With r2SCAN+rVV10, we obtain for one H2 molecule on free-standing monolayer h-BN with a four-atom hole (one N and its three neighbours) whose 6 rim atoms each carry one H (in its physisorption well) a distance of its centre of mass from the sheet's mid-plane of 2.15 Å, a lateral distance of its centre of mass from the defect's centre of 1.22 Å, an acute angle between the molecule's axis and the sheet's normal of 53 degrees, a Bader charge of the molecule of 0.00 e, a shortest distance from the molecule's H to the sheet's H of 2.42 Å and a shortest distance from the molecule's H to the sheet's B of 2.99 Å.
Calculations on one H2 molecule on free-standing graphene with a Stone-Wales defect (at the physisorption minimum) with r2SCAN+rVV10 yield a distance of its centre of mass from the sheet's mid-plane of 3.36 Å, a lateral distance of its centre of mass from the defect's centre of 0.34 Å, an acute angle between the molecule's axis and the sheet's normal of 88 degrees, a Bader charge of the molecule of 0.00 e, a shortest distance from the molecule's H to the sheet's C of 3.15 Å and a H-H bond length in the molecule of 0.743 Å.
Calculations on one H2 molecule on free-standing pristine monolayer 1H-MoSe2 (at the physisorption minimum) with r2SCAN+rVV10 yield a distance of its centre of mass from the sheet's mid-plane of 5.04 Å, an acute angle between the molecule's axis and the sheet's normal of 54 degrees, a Bader charge of the molecule of 0.00 e, a shortest distance from the molecule's H to the sheet's Se of 3.46 Å, a H-H bond length in the molecule of 0.743 Å and a largest displacement of an atom of the sheet of 0.00 Å.
Calculations on one H2O molecule on free-standing pristine monolayer InSe (at the physisorption minimum) with r2SCAN+rVV10 yield a distance of its centre of mass from the sheet's mid-plane of 5.28 Å, an angle between the line from the molecule's O to the mean of its H and the normal that points away from the sheet of 95 degrees, a Bader charge of the molecule of -0.01 e, a shortest distance from the molecule's H to the sheet's Se of 2.92 Å, a shortest distance from the molecule's O to the sheet's Se of 3.47 Å and a shortest distance from the molecule's O to the sheet's In of 3.85 Å.
Calculations on one H2 molecule on free-standing monolayer 1H-MoS2 with two S vacancies, one in each face and as close as they can be (at the transition state for permeation) with r2SCAN+rVV10 (remark: the gas bonds to the opening on its way, and may stay there; the molecule splits and forms again on the way; the molecule can also react with the sheet) yield a distance of its centre of mass from the sheet's mid-plane of 2.05 Å, a lateral distance of its centre of mass from the defect's centre of 0.67 Å, an acute angle between the molecule's axis and the sheet's normal of 58 degrees, a Bader charge of the molecule of -0.05 e, a shortest distance from the molecule's H to the sheet's Mo of 2.14 Å and a H-H bond length in the molecule of 0.782 Å.
With r2SCAN+rVV10, we obtain for one HF molecule on free-standing monolayer 1H-WSe2 with two Se vacancies, one in each face and as close as they can be (in its physisorption well) (remark: the molecule can also react with the sheet) a distance of its centre of mass from the sheet's mid-plane of 3.31 Å, a lateral distance of its centre of mass from the defect's centre of 0.02 Å, an angle between the line from the molecule's F to its H and the normal that points away from the sheet of 179 degrees, a Bader charge of the molecule of -0.11 e, a shortest distance from the molecule's H to the sheet's W of 2.90 Å and a F-H bond length in the molecule of 0.950 Å.
Calculations on a lone O₂ molecule on a substrate-free, pristine SiO₂ sheet with the hexagonal bilayer structure (at the physisorption minimum) with r2SCAN+rVV10 yield a distance of its centre of mass from the sheet's mid-plane of 4.40 Å, an acute angle between the molecule's axis and the sheet's normal of 50 degrees, a Bader charge of the molecule of -0.01 e, a shortest distance from the molecule's O to the sheet's O of 3.16 Å, a O-O bond length in the molecule of 1.223 Å and a largest displacement of an atom of the sheet of 0.02 Å.
With r2SCAN+rVV10, we obtain for one H2O molecule on free-standing monolayer 1H-WS2 with two S vacancies, one in each face and as close as they can be (dissociated and chemisorbed) (remark: one such state, which may not be the lowest) a distance of its centre of mass from the sheet's mid-plane of 1.17 Å, a lateral distance of its centre of mass from the defect's centre of 0.03 Å, a Bader charge of the molecule's atoms together of -0.96 e, a shortest distance from the molecule's O to the sheet's W of 2.14 Å, a shortest distance from the molecule's H to the sheet's W of 1.82 Å and a longest O-H distance between the molecule's formerly bonded atoms of 2.254 Å.